Calculated properties

Within r2SCAN, monoclinic In3AlP2As2 [Cm, No. 8] is found to have a m_h* (harmonic average over directions) of 0.169 mₑ.
M'-YTaO4 [P2/c, No. 13] (-2.25% isotropic strain within the (001) plane) was studied in GLLB-SC, where its m_h* (harmonic average over directions) equals 2.135 mₑ.
monoclinic YSc2AlN4 [Cm, No. 8] (+1.5% isotropic strain within the (100) plane) was studied in r2SCAN+rVV10, where its m_h* (harmonic average over directions) equals 0.468 mₑ.
Within LDA, orthorhombic Cs4Cl3Br [Pmmm, No. 47] is found to have a m_h* (harmonic average over directions) of 1.035 mₑ.
alpha-Si3N4 was studied in PBEsol (remark: doubtful), where its m_h* (harmonic average over directions) equals 1.383 mₑ.
Within AM05, trigonal BaSr2Zr3O9 [P-3m1, No. 164] is found to have a m_h* (harmonic average over directions) of 1.216 mₑ.
Within rev-vdW-DF2, trigonal ScGe2SbTe5 [P3m1, No. 156] (-0.5% isotropic strain within the (0001) plane) is found to have a m_h* (harmonic average over directions) of 0.127 mₑ, an elastic strain energy of 0.413 meV/atom and an average of the two in-plane principal stresses (tension taken as positive) of -0.422 GPa.
gamma-Ge3N4 was studied in r2SCAN (remark: doubtful), where its m_h* (harmonic average over directions) equals 0.918 mₑ.